First-principles data

| formula | system | functional | remark | result |
|---|---|---|---|---|
| amorphous In-Ga-Zn oxide (In:Ga:Zn = 2:1:1) | O atom (bonded to 2 In and 1 Ga; 3.74 Å from the defect) at an O vacancy with one H 2.3 Å away (charge -1; as H on metal; the missing O was bonded to 1 In and 2 Ga; the metals nearest to the vacant site are Ga at 1.7 Å, In at 1.7 Å, Ga at 2.2 Å, Zn at 3.2 Å and In at 3.2 Å) | HSE06 on r²SCAN geometries | such values missed their lab check; a learned potential made the glass; it may ionize in a larger cell; metals trap two of the electrons, and in HSE06 such forms are almost never as stable as charge +1 | ¹⁷O quadrupolar coupling constant C_Q 5.40 MHz |
| amorphous 5:1:6 indium-gallium-zinc oxide | O atom (bonded to 1 In, 1 Ga and 1 Zn; 2.76 Å from the defect) at an O vacancy holding two H (charge 0; as two H on metals; the missing O was bonded to 4 Zn; nearest metals Zn at 1.9 Å, Zn at 1.9 Å, Zn at 1.9 Å, Zn at 2.2 Å and Ga at 3.5 Å) | LAK on r²SCAN geometries | such values missed their lab check; a learned potential made the glass | ¹⁷O quadrupolar coupling constant C_Q 3.87 MHz |
| amorphous In-Ga-Zn oxide (In:Ga:Zn = 5:1:3) | O atom (bonded to 3 In and 1 Zn; 3.34 Å from the defect) at an O vacancy holding one H (charge -1; as H on metal; the missing O was bonded to 3 In and 1 Zn; nearest metals In at 2.0 Å, In at 2.0 Å, Zn at 2.3 Å, In at 2.5 Å and In at 3.7 Å) | LAK on r²SCAN geometries | such values missed their lab check; a learned potential made the glass; it may ionize in a larger cell; metals trap two of the electrons, and in HSE06 such forms are almost never as stable as charge +1 | ¹⁷O quadrupolar coupling constant C_Q -2.60 MHz |
| Ga-Zn-O in the amorphous phase (Ga:Zn at. ratio 1:1) | O atom (bonded to 1 Ga and 2 Zn; 3.36 Å from the defect) at interstitial H (charge +1; as a hydroxyl; nearest metals Ga at 2.4 Å, Zn at 2.6 Å, Ga at 3.2 Å, Zn at 3.4 Å and Zn at 3.6 Å) | LAK on r²SCAN geometries | such values missed their lab check; a learned potential made the glass; includes a lasting rearrangement of the glass | ¹⁷O quadrupolar coupling constant C_Q 4.08 MHz |
| In-Zn-O in the amorphous phase (In:Zn at. ratio 1:2) | O atom (bonded to 1 In and 4 Zn; to 1 In and 3 Zn without the defect; 2.89 Å from the defect) at an O vacancy holding one H (charge +1; as H on metal; the missing O was bonded to 1 In and 3 Zn; nearest metals Zn at 1.9 Å, Zn at 2.0 Å, In at 2.3 Å, Zn at 2.6 Å and Zn at 3.4 Å) | HSE06 on r²SCAN geometries | such values missed their lab check; a learned potential made the glass | ¹⁷O quadrupolar coupling constant C_Q -2.36 MHz |
| amorphous In-Zn oxide (In:Zn = 5:1) | O atom (bonded to 3 In and 1 Zn; 3.00 Å from the defect) (the higher in coupling of 2 such) at an O vacancy (charge +2; the missing O was bonded to 1 In and 2 Zn; nearest metals In at 2.2 Å, Zn at 2.3 Å, Zn at 2.5 Å, In at 3.2 Å and In at 3.7 Å) | r2SCAN | such values missed their lab check; a learned potential made the glass | ¹⁷O quadrupolar coupling constant C_Q 2.00 MHz; quadrupolar asymmetry parameter ηQ 0.54 |
| In-Zn-O in the amorphous phase (In:Zn at. ratio 1:5) | O atom (bonded to 4 Zn; 2.89 Å from the defect) at an O vacancy (charge 0; the missing O was bonded to 4 Zn; nearest metals Zn at 1.6 Å, Zn at 1.7 Å, Zn at 1.8 Å, Zn at 2.0 Å and Zn at 3.4 Å) | r2SCAN | such values missed their lab check; a learned potential made the glass | ¹⁷O quadrupolar coupling constant C_Q 2.04 MHz; quadrupolar asymmetry parameter ηQ 0.46 |
| amorphous In-Ga-Zn oxide (In:Ga:Zn = 10:1:1) | O atom (bonded to 3 In and 1 Zn at 1.95 to 2.56 Å), defect-free, quenched sample 7 | r2SCAN | such values missed their lab check; a learned potential made the glass | ¹⁷O quadrupolar coupling constant C_Q 2.10 MHz; quadrupolar asymmetry parameter ηQ 0.15 |
| amorphous 1:4:1 indium-gallium-zinc oxide | O atom (bonded to 2 In, 1 Ga and 1 Zn; 3.15 Å from the defect) at interstitial H (charge -1; as a hydroxyl; nearest metals Ga at 2.4 Å, Ga at 2.6 Å, Zn at 2.7 Å, Ga at 2.8 Å and In at 3.0 Å) | HSE06 on r²SCAN geometries | such values missed their lab check; a learned potential made the glass; it may ionize in a larger cell; metals trap two of the electrons, and in HSE06 such forms are almost never as stable as charge +1 | ¹⁷O quadrupolar coupling constant C_Q -3.51 MHz |
| amorphous 1:2:1 indium-gallium-zinc oxide | O atom (bonded to 1 Ga and 3 Zn; 3.26 Å from the defect) at an O vacancy (charge 0; the missing O was bonded to 2 Ga and 2 Zn; nearest metals Ga at 1.3 Å, Zn at 1.8 Å, Zn at 2.0 Å, Ga at 2.4 Å and Ga at 3.2 Å) | r2SCAN | such values missed their lab check; a learned potential made the glass; includes a lasting rearrangement of the glass | ¹⁷O quadrupolar coupling constant C_Q -3.06 MHz; quadrupolar asymmetry parameter ηQ 0.57 |
| Ga-Zn-O in the amorphous phase (Ga:Zn at. ratio 1:2) | O atom (bonded to 2 Ga and 1 Zn at 1.84 to 1.94 Å), defect-free quenched configuration #4 | HSE06 on r²SCAN geometries | such values missed their lab check; a learned potential made the glass | ¹⁷O quadrupolar coupling constant C_Q 5.77 MHz |
| In-Zn-O in the amorphous phase (In:Zn at. ratio 1:3) | O atom (bonded to 1 In and 3 Zn; 3.31 Å from the defect) at two interstitial H from a split H2 (charge 0; as one H on metal and a hydroxyl; the metals nearest to either H are Zn at 1.6 Å, Zn at 1.7 Å, Zn at 2.5 Å, Zn at 2.5 Å and In at 2.7 Å) | r2SCAN | such values missed their lab check; a learned potential made the glass; includes a lasting rearrangement of the glass | ¹⁷O quadrupolar coupling constant C_Q 2.80 MHz; quadrupolar asymmetry parameter ηQ 0.57 |
| amorphous 2:1:3 indium-gallium-zinc oxide | O atom (bonded to 3 In and 1 Zn; 1.61 Å from the defect) at interstitial H (charge -1; as a hydroxyl; nearest metals In at 2.3 Å, In at 2.5 Å, Zn at 2.5 Å, Zn at 2.6 Å and Zn at 2.7 Å) | LAK on r²SCAN geometries | such values missed their lab check; a learned potential made the glass; metals trap two of the electrons, and in HSE06 such forms are almost never as stable as charge +1; the sign means little, as η is near 1 | ¹⁷O quadrupolar coupling constant C_Q -2.44 MHz |
| amorphous In₂O₃ | O atom (bonded to 4 In; to 3 In without the defect; 3.34 Å from the defect) at an O vacancy holding two H (charge 0; as two H on metals; the missing O was bonded to 3 In; nearest metals In at 2.2 Å, In at 2.3 Å, In at 2.4 Å, In at 3.2 Å and In at 3.2 Å) | LAK on r²SCAN geometries | such values missed their lab check; a learned potential made the glass | ¹⁷O quadrupolar coupling constant C_Q 2.24 MHz |
| amorphous In-Ga-Zn oxide (In:Ga:Zn = 3:2:1) | O atom (bonded to 3 In; 3.19 Å from the defect) at interstitial H (charge -1; as a hydroxyl; nearest metals Ga at 2.4 Å, In at 2.8 Å, Zn at 2.9 Å, Zn at 3.0 Å and Ga at 3.6 Å) | LAK on r²SCAN geometries | such values missed their lab check; a learned potential made the glass; it may ionize in a larger cell; metals trap two of the electrons, and in HSE06 such forms are almost never as stable as charge +1; includes a lasting rearrangement of the glass | ¹⁷O quadrupolar coupling constant C_Q 4.92 MHz |
| amorphous 1:3:6 indium-gallium-zinc oxide | O atom (bonded to 2 Ga and 2 Zn; 2.90 Å from the defect) at interstitial H (charge -1; as H on metal; nearest metals Zn at 1.6 Å, In at 2.2 Å, Zn at 2.6 Å, Ga at 2.7 Å and Ga at 3.1 Å) | LAK on r²SCAN geometries | such values missed their lab check; a learned potential made the glass; usually not the lowest form at this charge; includes a lasting rearrangement of the glass | ¹⁷O quadrupolar coupling constant C_Q 4.34 MHz |
| amorphous In-Ga-Zn oxide (In:Ga:Zn = 2:3:1) | O atom (bonded to 2 In and 2 Zn; 3.99 Å from the defect) at an O vacancy (charge +2; the missing O was bonded to 1 In, 2 Ga and 1 Zn; nearest metals Zn at 2.2 Å, Ga at 2.3 Å, Ga at 2.3 Å, In at 2.5 Å and Ga at 3.3 Å) | HSE06 on r²SCAN geometries | such values missed their lab check; a learned potential made the glass; includes a lasting rearrangement of the glass | ¹⁷O quadrupolar coupling constant C_Q 1.06 MHz |
| amorphous Ga-Zn oxide (Ga:Zn = 5:1) | O atom (bonded to 2 Ga and 2 Zn at 1.86 to 2.16 Å), defect-free, quenched sample 8 | HSE06 on r²SCAN geometries | such values missed their lab check; a learned potential made the glass | ¹⁷O quadrupolar coupling constant C_Q 2.68 MHz |
| In-Ga-O in the amorphous phase (In:Ga at. ratio 2:1) | O atom (bonded to 3 In and 1 Ga; 3.12 Å from the defect) at interstitial H (charge +1; as a hydroxyl; nearest metals In at 2.5 Å, In at 2.6 Å, Ga at 2.6 Å, In at 3.0 Å and In at 3.3 Å) | r2SCAN | such values missed their lab check; a learned potential made the glass | ¹⁷O quadrupolar coupling constant C_Q -1.85 MHz; quadrupolar asymmetry parameter ηQ 0.64 |
| amorphous InGaZnO4 | O atom (bonded to 1 In, 2 Ga and 1 Zn; 2.49 Å from the defect) at an O vacancy with one H 4.1 Å away (charge -1; as H on metal; the missing O was bonded to 2 Ga and 1 Zn; the metals nearest to the vacant site are In at 2.0 Å, In at 2.1 Å, In at 2.4 Å, Ga at 2.8 Å and Ga at 3.5 Å) | r2SCAN | such values missed their lab check; a learned potential made the glass; it may ionize in a larger cell; metals trap two of the electrons, and in HSE06 such forms are almost never as stable as charge +1 | ¹⁷O quadrupolar coupling constant C_Q 1.62 MHz; quadrupolar asymmetry parameter ηQ 0.64 |
| amorphous 1:1:4 indium-gallium-zinc oxide | O atom (bonded to 1 In, 1 Ga and 1 Zn; to 1 In, 1 Ga and 2 Zn without the defect; 3.20 Å from the defect) at interstitial H (charge -1; as a hydroxyl; nearest metals Zn at 2.3 Å, Zn at 2.5 Å, Zn at 2.5 Å, Zn at 2.6 Å and Ga at 2.9 Å) | r2SCAN | such values missed their lab check; a learned potential made the glass; it may ionize in a larger cell; metals trap two of the electrons, and in HSE06 such forms are almost never as stable as charge +1; includes a lasting rearrangement of the glass | ¹⁷O quadrupolar coupling constant C_Q 4.65 MHz; quadrupolar asymmetry parameter ηQ 0.51 |
| amorphous Ga-Zn oxide (Ga:Zn = 1:5) | O atom (bonded to 4 Zn; 3.04 Å from the defect) at interstitial H (charge -1; as H on metal; nearest metals Zn at 1.7 Å, Zn at 1.7 Å, Ga at 2.9 Å, Zn at 3.2 Å and Zn at 3.2 Å) | r2SCAN | such values missed their lab check; a learned potential made the glass; usually not the lowest form at this charge | ¹⁷O quadrupolar coupling constant C_Q 2.48 MHz; quadrupolar asymmetry parameter ηQ 0.29 |
| In-Ga-O in the amorphous phase (In:Ga at. ratio 1:5) | O atom (bonded to 3 Ga; 2.70 Å from the defect) at an O vacancy with one H 3.2 Å away (charge -1; as H on metal; the missing O was bonded to 3 Ga; the metals nearest to the vacant site are Ga at 1.6 Å, In at 1.8 Å, Ga at 2.1 Å, Ga at 3.1 Å and Ga at 3.4 Å) | r2SCAN | such values missed their lab check; a learned potential made the glass; metals trap two of the electrons, and in HSE06 such forms are almost never as stable as charge +1 | ¹⁷O quadrupolar coupling constant C_Q 4.56 MHz; quadrupolar asymmetry parameter ηQ 0.26 |
| In-Zn-O in the amorphous phase (In:Zn at. ratio 1:1) | O atom (bonded to 1 In and 3 Zn at 1.93 to 2.15 Å), defect-free quenched configuration #6 | HSE06 on r²SCAN geometries | such values missed their lab check; a learned potential made the glass | ¹⁷O quadrupolar coupling constant C_Q 1.61 MHz |
| amorphous Ga₂O₃ | O atom (bonded to 3 Ga; 2.40 Å from the defect) at an O vacancy holding two H (charge 0; as two H on metals; the missing O was bonded to 3 Ga; nearest metals Ga at 1.6 Å, Ga at 2.0 Å, Ga at 2.1 Å, Ga at 3.0 Å and Ga at 3.6 Å) | r2SCAN | such values missed their lab check; a learned potential made the glass | ¹⁷O quadrupolar coupling constant C_Q 5.25 MHz; quadrupolar asymmetry parameter ηQ 0.25 |
| amorphous 2:1:2 indium-gallium-zinc oxide | O atom (bonded to 2 In and 1 Zn; 3.45 Å from the defect) at an O vacancy (charge 0; the missing O was bonded to 1 In, 1 Ga and 1 Zn; nearest metals Ga at 1.6 Å, In at 1.6 Å, Zn at 2.0 Å, In at 3.3 Å and Zn at 3.4 Å) | LAK on r²SCAN geometries | such values missed their lab check; a learned potential made the glass; the sign means little, as η is near 1 | ¹⁷O quadrupolar coupling constant C_Q -2.89 MHz |
| In-Ga-O in the amorphous phase (In:Ga at. ratio 1:1) | O atom (bonded to 1 In and 2 Ga; 3.63 Å from the defect) at interstitial H (charge -1; as H on metal; nearest metals Ga at 1.5 Å, Ga at 1.7 Å, Ga at 2.9 Å, In at 3.0 Å and In at 3.3 Å) | r2SCAN | such values missed their lab check; a learned potential made the glass; usually not the lowest form at this charge | ¹⁷O quadrupolar coupling constant C_Q 4.22 MHz; quadrupolar asymmetry parameter ηQ 0.48 |
| In-Ga-O in the amorphous phase (In:Ga at. ratio 3:1) | O atom (bonded to 1 In and 2 Ga at 1.93 to 2.04 Å), defect-free quenched configuration #5 | HSE06 on r²SCAN geometries | such values missed their lab check; a learned potential made the glass | ¹⁷O quadrupolar coupling constant C_Q 5.32 MHz |
| amorphous In-Ga-Zn oxide (In:Ga:Zn = 4:1:1) | O atom (neighbours Ga at 1.83 Å (which has 4 O), In at 2.05 Å (5 O), In at 2.14 Å (5 O); 2.46 Å from the defect) at an O vacancy holding one H (charge +1; as H on metal; the missing O was bonded to 2 In and 1 Ga; nearest metals Ga at 1.7 Å, In at 2.4 Å, In at 2.6 Å, In at 3.3 Å and In at 3.6 Å) | LAK on r²SCAN geometries | such values missed their lab check; a learned potential made the glass | ¹⁷O quadrupolar coupling constant C_Q 4.38 MHz; quadrupolar asymmetry parameter ηQ 0.29 |
| amorphous In-Zn oxide (In:Zn = 2:1) | O atom (bonded to 4 In; 3.90 Å from the defect) at an O vacancy holding one H (charge +1; as H on metal; the missing O was bonded to 3 In; nearest metals In at 2.1 Å, In at 2.2 Å, In at 2.5 Å, Zn at 3.1 Å and Zn at 3.1 Å) | r2SCAN | such values missed their lab check; a learned potential made the glass; the sign means little, as η is near 1 | ¹⁷O quadrupolar coupling constant C_Q 1.99 MHz; quadrupolar asymmetry parameter ηQ 0.93 |
| amorphous 3:1:1 indium-gallium-zinc oxide | O atom (bonded to 2 In and 2 Zn; 3.15 Å from the defect) at interstitial H (charge -1; as H on metal; nearest metals In at 1.8 Å, In at 2.0 Å, Ga at 3.2 Å, Zn at 3.3 Å and Ga at 3.5 Å) | r2SCAN | such values missed their lab check; a learned potential made the glass; usually not the lowest form at this charge | ¹⁷O quadrupolar coupling constant C_Q 2.73 MHz; quadrupolar asymmetry parameter ηQ 0.63 |
| amorphous 4:2:3 indium-gallium-zinc oxide | O atom (bonded to 3 In and 1 Zn; 3.56 Å from the defect) at an O vacancy with one H 2.7 Å away (charge -1; as H on metal; the missing O was bonded to 1 In, 1 Ga and 1 Zn; the metals nearest to the vacant site are Zn at 1.8 Å, In at 1.8 Å, In at 2.8 Å, In at 2.9 Å and Ga at 3.1 Å) | HSE06 on r²SCAN geometries | such values missed their lab check; a learned potential made the glass; metals trap two of the electrons, and in HSE06 such forms are almost never as stable as charge +1 | ¹⁷O quadrupolar coupling constant C_Q -3.16 MHz |